DFT results

With PBEsol, we obtain for the band of the Si-H stretch of SiH bonded to three Si (2 modes per cell) at the reacting site before the step AsH3(g) → AsH2* + H* (at two bonded surface atoms (bare Si and bare Si)) on H-terminated Si(110) (apart from the reaction site) (cell covering 1.3 square nanometres) an average bond length for the stretching mode of 1.509 Å.

Calculations on the band of the Ru-C stretch of CH bonded to two C and Ru (mixed with the skeletal bend at Ru bonded to five C and two O; skeletal bend at CH bonded to two C and Ru; one mode per cell) at the reacting site after the step O-H* + Ru(EtCp)(dmpd) → O-Ru(EtCp)* + Hdmpd (dmpd = 2,4-dimethylpentadienyl) on α-cristobalite SiO2(101) with 4.9 single silanols per nm² (1.6 nm² cell) with rev-vdW-DF2 (remark: the product may have lower forms) yield an average bond length for the stretching mode of 2.126 Å.